First-principles data

reaction HI* → H* + I* on Mo(110) precovered with 1.1 PhMe per nm², surface cell area 1.75 nm² by RPBE//rev-vdW-DF2 (remark: not checked against measurements) -> reaction energy (each species adsorbed separately) -2.46 eV
the reaction NiCl2* → NiCl* + Cl* on Al/Ni-terminated NiAl(110) precovered with 3.2 CH3CH(CH2)CH3 per nm², 0.94 nm² cell by optB88-vdW//rev-vdW-DF2 (remark: this method puts whole depositions too far uphill; it may split as it lands) -> reaction energy (each species adsorbed separately) -0.24 eV
the reaction CHOH* → HCO* + H* on Al-terminated D023-ZrAl3(110) by rev-vdW-DF2 (remark: not checked against measurements) -> reaction energy (each species adsorbed separately) -0.77 eV
surface reaction cyclo[CH2CH2CH2CH2CH2]* -> cyclo[CH2CH2CH2CH2CH]* + H* on the (001) face of η2-CuAl, Al/Cu-terminated, in the b < c < a setting by RPBE//rev-vdW-DF2 (remark: not checked against measurements) -> reaction energy (each species adsorbed separately) 0.17 eV
hydrogen-passivated Si0.5Ge0.5(100)-2×1 surface with a single H bonded to every dimer atom, etch step (*Ge)2(*SiH)Ge• + Br2(g) → (*Ge)2(*SiH)GeBr + Br(g) (the dangling bond taking Br from Br2), 1.22 nm² surface cell by HSE06-D3(BJ)//r2SCAN+rVV10 (remark: not checked against measurements; its electronic state is in doubt; one random arrangement of the alloy; other bonds change too; the by-product is still bonded; without the halogen atom's spin-orbit coupling) -> reaction energy (from the separated reactants to the adsorbed products, before desorption) -2.08 eV
the reaction MoF6* + SiH3* → MoF5* + SiH3F* on Si-terminated Mo5Si3(110) by r2SCAN+rVV10//rev-vdW-DF2 (remark: this method puts whole depositions too far uphill) -> reaction energy (each species adsorbed separately) -1.10 eV
reaction Co(tmeda)* → Co(CH3N(CH3)CH2CHN(CH3)CH3)* + H* on Co/Si-terminated CoSi2(110), tmeda: tetramethylethylenediamine by rev-vdW-DF2 (remark: this method puts whole depositions too far uphill) -> reaction energy (each species adsorbed separately) -0.33 eV
CH3CH2I(ads) → CH2CH2I(ads) + H(ads) on Rh(111) at a F precoverage of 9.9 nm⁻², surface cell area 1.01 nm² by RPBE//rev-vdW-DF2 (remark: not checked against measurements) -> reaction energy (each species adsorbed separately) 0.99 eV
bond-breaking step NH3* → NH2* + hydrogen adatom on ruthenium (10-15) with a preadsorbed NH density of 8.9 nm⁻², surface cell area 1.35 nm² by RPBE//rev-vdW-DF2 (remark: not checked against measurements) -> reaction energy (each species adsorbed separately) -0.29 eV
phosphosilicate glass with one P to eight Si (modelled as Si32P4O74), reaction P=O + H2 → P(H)-OH of one molecule with one P=O bond, mean over 3 typical bonds by rev-vdW-DF2 on r2SCAN+rVV10 geometries (remark: the same calculation in r2SCAN+rVV10 missed its lab check on reaction energies; the glass is a bond-switching model) -> reaction energy (from the free gas and the empty glass, negative if favourable) 0.65 eV
SiH3CH3* → SiH2CH3* + H* on I-precovered, Si-terminated tetragonal MoSi2(112) (5.6 I/nm²), surface cell area 1.24 nm² by rev-vdW-DF2 (remark: not checked against measurements; the surface itself rearranges; the layer rearranges into a higher form than its reference, and a lower one may exist; the search may have missed a lower arrangement of the layer) -> reaction energy (each species adsorbed separately) 0.12 eV
Si3H8* dissociating to SiH3SiH2* + SiH3* on Co/Si-terminated CoSi(100) carrying 0.6 preadsorbed iPr-dad per square nanometre, 1.56 nm² cell, iPr-dad: 1,4-diisopropyl-1,4-diazabutadiene by r2SCAN+rVV10//rev-vdW-DF2 (remark: not checked against measurements; an adsorbate has partly split; an adsorbed state may be short-lived; it may split as it lands; the energy of spin polarization is rev-vdW-DF2's; the slab's lower magnetic state isn't used) -> reaction energy (each species adsorbed separately) -0.74 eV
dissociation of adsorbed SiHF2 into adsorbed SiHF and F on Ir(100) by RPBE//rev-vdW-DF2 (remark: not checked against measurements) -> reaction energy (each species adsorbed separately) 0.80 eV
H-covered Ge(001)-2×1, reaction SiCl4(g) + H* → SiCl3* + HCl(g) (exchange with a surface group; the two bonds swap partners) at a surface Sn atom next to Ge, 2.56 nm² cell by HSE06-D3(BJ)//r2SCAN+rVV10 (remark: not checked against measurements) -> reaction energy (from the separated reactants to the separated products) 0.00 eV
elementary step Ru(OH)* → Ru* + OH* on the Al/Ru-terminated RuAl(110) slab by optB88-vdW//rev-vdW-DF2 (remark: this method puts whole depositions too far uphill) -> reaction energy (each species adsorbed separately) 0.01 eV
amorphous phase of Na2Si2O5, reaction Na-O + HF → Na-F + H-O of one molecule with one Na-O bond, mean of representative bonds, n = 3 by PBE0-D3(BJ) on r2SCAN+rVV10 geometries (remark: the same calculation in r2SCAN+rVV10 missed its lab check on reaction energies; a learned potential made the glass; the search is unsure in glasses with a metal; many such bonds gave no path; at some sites the attacked bond doesn't fully break) -> reaction energy (from the free gas and the empty glass, negative if favourable) -0.83 eV
CH3CCHC* → CH2CCHC* + H* on Si-terminated HfSi(210) (b < c < a) by r2SCAN+rVV10//rev-vdW-DF2 (remark: not checked against measurements) -> reaction energy (each species adsorbed separately) 0.40 eV
OH-terminated amorphous SiO2 (4.1 OH/nm²), reaction O-H* + O-Sb(NMe2)2* → (O)2Sb(NMe2)* + HNMe2 (later ligand exchange; following O-H* + Sb(NMe2)3 → O-Sb(NMe2)2* + HNMe2; the grafted Sb is bonded to one O of the surface), 1.45 nm² surface cell by ωB97M-V//r2SCAN+rVV10 (remark: not checked against measurements; one patch of a glass that a learned potential made) -> reaction energy (to the separated products, at the best site found) 0.34 eV
reaction CN* → C* + N* on Al/Co-terminated CoAl(110) precovered with 3.3 I per nm², surface cell area 0.91 nm² by RPBE//rev-vdW-DF2 (remark: not checked against measurements) -> reaction energy (each species adsorbed separately) 0.69 eV
amorphous phase of ZrSiO4, reaction Si-O + NH3 → Si-NH2 + H-O of one molecule with one Si-O bond, mean of representative bonds, n = 3 by rev-vdW-DF2 on r2SCAN+rVV10 geometries (remark: the same calculation in r2SCAN+rVV10 missed its lab check on reaction energies; a learned potential made the glass; the search is unsure in glasses with a metal) -> reaction energy (from the free gas and the empty glass, negative if favourable) 1.05 eV
GaP(001)-(2×2), H-covered, reaction Mg(C5H5)2(g) + H* → MgC5H5* + C5H6(g) (exchange with a surface group; the molecule's C atom bonds to the surface group's H atom, and the rest of the molecule stays on the surface) at a surface P atom, one hydrogen bonded to each dimer, in-plane cell area 1.18 nm² by RPBE//r2SCAN+rVV10 (remark: not checked against measurements) -> reaction energy (from the separated reactants to the separated products) 0.16 eV, reaction energy (from the separated reactants to the adsorbed products, before desorption) 1.18 eV, desorption energy of the gaseous product -1.02 eV
reaction Zr(MeCp)2* + H* → Zr(MeCp)* + MeCpH* on Si-terminated ZrSi2(021) (axes c < a < b), MeCpH: 1-methylcyclopentadiene by rev-vdW-DF2 (remark: this method puts whole depositions too far uphill) -> reaction energy (each species adsorbed separately) -0.19 eV
methylated silica glass (SiCOH) with equal numbers of methyl groups and Si atoms (simulation cell Si22C22O33H66), reaction Si-CH3 + HBr → Si-Br + CH4 of one molecule with one Si-CH3 bond, single site chosen for a low-energy product: bond length 1.85 Å, Si under attack with 2 O and 2 C neighbors, departing C with 3 H and 1 Si neighbors and angles to the bond of 111°, 111° and 112° by PBE0-D3(BJ) on r2SCAN+rVV10 geometries (remark: the same calculation in r2SCAN+rVV10 missed its lab check on reaction energies; the glass is a bond-switching model) -> reaction energy (from the free gas and the empty glass, with the by-product removed to the gas, negative if favourable) -1.19 eV
CH2CHCH* → CHCHCH* + H* on the Si/Ti-terminated C54-TiSi2(131) surface (lattice parameters a < b < c) by r2SCAN+rVV10//rev-vdW-DF2 (remark: not checked against measurements) -> reaction energy (each species adsorbed separately) 0.13 eV
surface reaction Ni(tmeda)Cl2(a) + Al(CH3)3(a) → Ni(tmeda)Cl(a) + Al(CH3)3Cl(a) on a slab of Al-terminated Ni2Al3(10-11), tmeda: tetramethylethylenediamine by r2SCAN+rVV10//rev-vdW-DF2 (remark: this method puts whole depositions too far uphill) -> reaction energy (each species adsorbed separately) -0.29 eV
reaction Al(CH3CH(CH2)CH3)2(iPr-amd)* → Al(CH3CH(CH2)CH3)2* + iPr-amd* on Al/Cu-terminated θ-CuAl2(101), iPr-amd: N,N'-diisopropylacetamidinate by optB88-vdW//rev-vdW-DF2 (remark: this method puts whole depositions too far uphill) -> reaction energy (each species adsorbed separately) -0.09 eV
Si(110):F (1 F per top Si), etch step (*Si)(*SiF)SiF2 + F2(g) → (*SiF)SiF3 + *SiF (F2 breaking the Si-Si back bond; once the site has reacted with 1 F2), 1.25 nm² surface cell by RPBE//r2SCAN+rVV10 (remark: not checked against measurements) -> reaction energy (from the separated reactants to the product) -7.98 eV
clean (10-10) face of ZnO in the wurtzite structure, etch step (*F)(*O)3ZnF → the surface without it + ZnF2(g) (ZnF2 leaving; once the site has reacted with 2 HF), 1.34 nm² surface cell by RPBE//r2SCAN+rVV10 (remark: not checked against measurements; it's only for a move to another site) -> reaction energy (to the adsorbed products, before desorption) 1.29 eV
the reaction CoH(PF3)3* → CoH(PF3)2* + PF3* on Co(0001) by rev-vdW-DF2 (remark: this method puts whole depositions too far uphill) -> reaction energy (each species adsorbed separately) -0.06 eV
borophosphosilicate glass with three B and two P to 14 Si (modelled as Si28B6P4O75), reaction P=O + HCl → P(Cl)-OH of one molecule with one P=O bond, mean over 3 typical bonds by r2SCAN on r2SCAN+rVV10 geometries (remark: the same calculation in r2SCAN+rVV10 missed its lab check on reaction energies; the glass is a bond-switching model; many such bonds gave no path; at some sites it includes a lasting rearrangement of the glass) -> reaction energy (from the free gas and the empty glass, negative if favourable) 1.03 eV
surface step SiH2Cl2* → SiHCl2* + H* on the Ni termination of δ-Ni2Si(100) (cell axes b < a < c) covered beforehand with 5.7 CO per nm², surface cell area 1.05 nm² by RPBE//rev-vdW-DF2 (remark: not checked against measurements; the layer rearranges into a higher form than its reference, and a lower one may exist; an adsorbed state may be short-lived) -> reaction energy (each species adsorbed separately) 0.02 eV
amorphous phase of SrTiO3, reaction Ti-O + H2 → Ti-H + H-O of one molecule with one Ti-O bond, at one 1.8 Å bond picked as typical, with the attacked Ti bonded to 4 O, and the leaving O to 1 Ti and 4 Sr at angles of 83°, 86°, 106° and 120° to the bond by rev-vdW-DF2 on r2SCAN+rVV10 geometries (remark: the same calculation in r2SCAN+rVV10 missed its lab check on reaction energies; a learned potential made the glass; other bonds change too; the search is unsure in glasses with a metal; reducing the cations instead may be far more favourable; the attacked bond doesn't fully break) -> reaction energy (from the free gas and the empty glass, negative if favourable) 1.50 eV